DFT results

OCCH2CO adsorbate on Ir(100); rev-vdW-DF2; q_ads (Bader) -0.55 e; work function shift on adsorption at 1 adsorbate per 1.19 nm² -0.47 eV; highest harmonic wavenumber of the adsorbate 2992 cm⁻¹
atomic H adsorbed on IrSi(011) (indexed with b < a < c, Si termination) pre-dosed to 4.4 PF3 per nm², lateral cell area: 1.57 nm²; rev-vdW-DF2; q_ads (Bader) -0.12 e; ΔWF on adsorption 0.00 eV; highest harmonic wavenumber of the adsorbate 1368 cm⁻¹
RhCl(CO)2 adsorbed on Si-terminated MnP-type RhSi(011) (axes b < a < c) precovered with 3.8 N(CH3)2 per nm², lateral cell area: 1.58 nm²; rev-vdW-DF2; q_ads (Bader) -1.44 e; ΔWF on adsorption 0.39 eV; highest harmonic wavenumber of the adsorbate 1786 cm⁻¹
O-precovered Mo(110) (10.7 O per nm²) with adsorbed CH2CH2OH, lateral cell area: 1.12 nm²; rev-vdW-DF2 (remark: the layer rearranges into a lower form than its reference; the layer has a lower arrangement that the search missed); q_ads (Bader) -0.27 e; ΔWF on adsorption -1.01 eV; highest harmonic wavenumber of the adsorbate 3478 cm⁻¹
O-precovered Ru(0001) (5.9 O per nm²) with adsorbed HCO, lateral cell area: 1.02 nm²; rev-vdW-DF2; q_ads (Bader) -0.40 e; ΔWF on adsorption -0.05 eV; highest harmonic wavenumber of the adsorbate 2903 cm⁻¹
SiH2I adsorbed on Si-terminated CoSi2(111) precovered with 6.3 CH2CHCH2 per nm², 1.12 nm² cell; rev-vdW-DF2 (remark: the surface itself rearranges; the layer rearranges into a higher form than its reference, and a lower one may exist; the search may have missed a lower arrangement of the layer); q_ads (Bader) -0.32 e; ΔWF on adsorption 0.12 eV; highest harmonic wavenumber of the adsorbate 2218 cm⁻¹
RuCp adsorbed on Al/Ru-terminated RuAl(110); rev-vdW-DF2; q_ads (Bader) -0.38 e; work function shift on adsorption at 1 adsorbate per 1.01 nm² -0.70 eV; highest harmonic wavenumber of the adsorbate 3159 cm⁻¹
atomic N adsorbed on bare amorphous HfO2, coverage 0.84 per nm²; r²SCAN+rVV10 (remark: one small patch, and a learned potential made the glass; a bond of the surface opens); adsorbate net charge from Bader analysis -0.58 e; adsorption-induced vacuum level shift -0.08 eV; magnitude of the net Hirshfeld spin moment on the adsorbate 0.57 μB
CHCHCHCHCH adsorbate on Pt(111); rev-vdW-DF2; q_ads (Bader) -0.04 e; work function shift on adsorption at 1 adsorbate per 1.29 nm² -0.97 eV; highest harmonic wavenumber of the adsorbate 3068 cm⁻¹
Al(dmap)Cl adsorbed on Al/Cu-terminated θ-CuAl2(101), dmap: 1-dimethylamino-2-propoxide; rev-vdW-DF2; q_ads (Bader) 0.26 e; work function shift on adsorption at 1 adsorbate per 1.41 nm² -1.25 eV; highest harmonic wavenumber of the adsorbate 3057 cm⁻¹
SiH2N(C(CH3)(NCH3))(CH3)/NiSi(010) (Ni/Si-terminated, b < a < c); rev-vdW-DF2; q_ads (Bader) -1.35 e; work function shift on adsorption at 1 adsorbate per 1.16 nm² -0.94 eV; highest harmonic wavenumber of the adsorbate 3016 cm⁻¹
WCl5 adsorbed on Si-terminated tetragonal WSi2(112) precovered with 3.2 N(CH3)2 per nm², lateral cell area: 1.24 nm²; rev-vdW-DF2; q_ads (Bader) -1.19 e; ΔWF on adsorption 1.07 eV; highest harmonic wavenumber of the adsorbate 353 cm⁻¹